HISS gives ordered In<sub>0.8</sub>Al<sub>0.2</sub>N [R3m, #160] a calculated E<sub>gap</sub> of 1.77 eV.

vdW-DF3-opt1 gives hcp Al [P63/mmc] (+1.6% uniaxial strain along [0001], other dimensions held) a calculated E<sub>gap</sub> of 0.00 eV. When unstrained Al (Fm-3m) is measured, the band gap is 0 eV (a metal, no gap).

DFT (r2SCAN) predicts that HfNbMo<sub>3</sub> [R3m, #160] (lattice parameters set to TaNbMo<sub>3</sub> values) has a calculated E<sub>gap</sub> of 0.00 eV.

BLYP gives VTa<sub>3</sub>CN<sub>3</sub> [P3m1, #156] (lattice parameters set to VW<sub>3</sub>CN<sub>3</sub> values) a calculated E<sub>gap</sub> of 0.00 eV.

HSE06+D3(BJ) predicts that LuGaTe3 [Cmc21] has a calculated E<sub>gap</sub> of 0.94 eV.

PBEsol+D3 gives Al2Se3 [Cm] a calculated E<sub>gap</sub> of 1.42 eV. Experiment gives Al2Se3 (defect wurtzite, P63mc) a band gap of 3.1 eV (300 K).

hybrid DFT (HSE06) predicts that Ti3WNi2 [P4/mmm] has a calculated E<sub>gap</sub> of 0.00 eV.

WC predicts that LaPdSn [P-62m, #189] (+1.5% uniaxial deformation along [11-20]) has a calculated E<sub>gap</sub> of 0.00 eV.

HSEsol+SOC predicts that ordered Ba<sub>0.5</sub>Ca<sub>0.5</sub>As [P-6m2, #187] (+1% uniaxial deformation along [1-100]) has a calculated E<sub>gap</sub> of 0.42 eV.

DFT-PBEsol predicts that Y<sub>2</sub>Ru<sub>3</sub>Pt [R-3m, #166] has a calculated E<sub>gap</sub> of 0.00 eV.

DSH+SOC predicts that NaAgHgGeSSe<sub>3</sub> [P1, #1] has a calculated E<sub>gap</sub> of 1.55 eV.

DFT-PBEsol predicts that MgRh<sub>2</sub>NiC [P4/mmm, #123] (biaxial ε<sub>∥</sub> = -2.4%, (110) plane) has a calculated E<sub>gap</sub> of 0.00 eV.

hybrid DFT (HSE06) predicts that BaAg<sub>2</sub>SiS<sub>3</sub>Se [Cm, #8] has a calculated E<sub>gap</sub> of 1.82 eV.

MS-PBEl gives PbCdSe2 [R3m] (on the lattice of PbHgSe2) a calculated E<sub>gap</sub> of 1.30 eV.

hybrid DFT (HSE06) predicts that CaAlPO [P63mc] (on the lattice of CaAlAsO) has a calculated E<sub>gap</sub> of 3.21 eV.

r2SCAN+D3(BJ)-ATM gives ZrHfAlC [P-3m1, #164] a calculated E<sub>gap</sub> of 0.00 eV.

DFT (r2SCAN) gives ScAgCr<sub>2</sub>O<sub>8</sub> [I-4m2, #119] (at 2.5 GPa) a calculated E<sub>gap</sub> of 0.71 eV.

hybrid DFT (HSE06) gives Cs<sub>2</sub>RbTlPd<sub>2</sub>S<sub>4</sub> [Cm, #8] a calculated E<sub>gap</sub> of 2.23 eV.

hybrid DFT (HSE06) predicts that LiBiTe<sub>2</sub> [R-3m, #166] has a calculated E<sub>gap</sub> of 1.59 eV.

r2SCAN+D3(BJ)-ATM gives ordered Na<sub>1.5</sub>Li<sub>0.5</sub>SrO<sub>2</sub> [Cm, #8] (biaxial ε<sub>∥</sub> = +2%, (100) plane) a calculated E<sub>gap</sub> of 3.48 eV.

mBEEF gives KLiAl2Si2 [P4mm] a calculated E<sub>gap</sub> of 0.00 eV.

vdW-DF2 predicts that Sn<sub>3</sub>Si<sub>2</sub>C<sub>3</sub> [Fmm2, #42] (lattice parameters set to Ge<sub>3</sub>Si<sub>2</sub>C<sub>3</sub> values) has a calculated E<sub>gap</sub> of 0.00 eV.

DFT (r2SCAN) predicts that RbCdCl3 [P63/mmc] has a calculated E<sub>gap</sub> of 4.24 eV.

evGW0@PBEsol gives rhombohedral PbZrCaSrO6 [R3, no. 146] a calculated E<sub>gap</sub> of 3.86 eV.

HISS gives ScBi3As4O16 [P2] a calculated E<sub>gap</sub> of 5.11 eV.

r2SCAN0 predicts that Ga<sub>7</sub>P<sub>2</sub>AsSb<sub>4</sub> [R3m, #160] has a calculated E<sub>gap</sub> of 0.77 eV.

HISS+SOC predicts that Ga<sub>2</sub>AlN<sub>2</sub>As [Cm, #8] (lattice parameters set to Ga<sub>2</sub>AlN<sub>2</sub>P values) (remark: doubtful) has a calculated E<sub>gap</sub> of 0.54 eV.

hybrid DFT (HSE06) gives ZrAu<sub>3</sub> [P6<sub>3</sub>/mmc, #194] a calculated E<sub>gap</sub> of 0.00 eV.

HISS predicts that KBa<sub>2</sub>O<sub>6</sub>At [R-3, #148] has a calculated E<sub>gap</sub> of 4.26 eV.

HISS predicts that La<sub>3</sub>As<sub>2</sub>Bi [P-3m1, #164] (lattice parameters set to Y<sub>3</sub>As<sub>2</sub>Bi values) has a calculated E<sub>gap</sub> of 0.00 eV.

DD-RSH-CAM gives BaMgAsH [P3m1] (on the lattice of BaMgSbH) a calculated E<sub>gap</sub> of 2.08 eV.

mTASK predicts that ordered Ba<sub>2</sub>PCl<sub>0.5</sub>Br<sub>0.5</sub> [P2/m, #10] has a calculated E<sub>gap</sub> of 2.83 eV.